Simulation summary

crystal, space group, system, method, remark, result
ZrVCSi, R3m, -, DFT-PBEsol, -, DOS within ~0.2 eV of E_F 0.693 states/eV per atom; average Fermi velocity 2.916 10⁵ m/s; spin polarisation near the Fermi level 0.09 %; largest on-site spin moment 0.228 μB
HgAlO2, R-3m, under 8 GPa, rSCAN, -, DOS within ~0.2 eV of E_F 0.294 states/eV per atom; average Fermi velocity 4.157 10⁵ m/s
rock-salt tin antimonide, Fm-3m, -, SCAN, -, DOS within ~0.2 eV of E_F 0.456 states/eV per atom; average Fermi velocity 13.72 10⁵ m/s
CuCdZn2O4, P3m1, -, DFT-PBE, -, DOS within ~0.2 eV of E_F 0.451 states/eV per atom; spin polarisation near the Fermi level -50.85 %; largest on-site spin moment 0.331 μB
CePdGa6, P4/mmm, -1% biaxial strain in the (100) plane, DFT-r2SCAN, "doubtful: the average over energy may be far from the value at the Fermi level itself, and can even change the other way", DOS within ~0.2 eV of E_F 0.669 states/eV per atom
rock-salt cadmium telluride, Fm-3m, -, DFT-PBE, -, DOS within ~0.2 eV of E_F 0.443 states/eV per atom; average Fermi velocity 5.310 10⁵ m/s
La2TiScO6, P4/mmm, -, revPBE, -, DOS within ~0.2 eV of E_F 0.446 states/eV per atom
VAlO3, R32, "+3% [11-20] uniaxial strain, lateral dimensions fixed", DFT-PBEsol, -, DOS within ~0.2 eV of E_F 0.498 states/eV per atom; spin polarisation near the Fermi level 100 %; largest on-site spin moment 1.471 μB; strain energy E_s 9.785 meV/atom; axial stress under uniaxial loading (tensile positive) 11.29 GPa
YP, Fm-3m, -, DFT (LDA), -, DOS within ~0.2 eV of E_F 0.115 states/eV per atom; Hill-averaged shear modulus G_H 66.82 GPa; Hill-averaged Young's modulus 163.8 GPa; stiffness matrix element C11 242.0 GPa; stiffness matrix element C12 28.46 GPa; stiffness matrix element C44 48.37 GPa
Ge2HfNbO6, P4/mmm, -, DFT-PBE, -, DOS within ~0.2 eV of E_F 0.358 states/eV per atom
Ag4PdNiSn2, Pm, -2% (001) biaxial strain, PBE+rVV10L, -, DOS within ~0.2 eV of E_F 0.405 states/eV per atom
InAlO3, Pm-3m, -, DFT-PBE, -, DOS within ~0.2 eV of E_F 0.261 states/eV per atom
SrBaMn2O5, Pmmm, -, DFT-PBEsol, -, DOS within ~0.2 eV of E_F 0.143 states/eV per atom; spin polarisation near the Fermi level 35.51 %; largest on-site spin moment 3.233 μB
B2 CoAl, Pm-3m, +1% biaxial strain in the (110) plane, DFT-PBEsol, -, DOS within ~0.2 eV of E_F 0.465 states/eV per atom; average Fermi velocity 3.030 10⁵ m/s
CeRu2Si2, I4/mmm, -1.5% biaxial strain in the (001) plane, DFT-PBE, -, DOS within ~0.2 eV of E_F 1.081 states/eV per atom; strain energy E_s 7.487 meV/atom; average in-plane stress (tensile positive) -4.333 GPa
MoReSe4, P-6m2, -, DFT (LDA), -, DOS within ~0.2 eV of E_F 0.553 states/eV per atom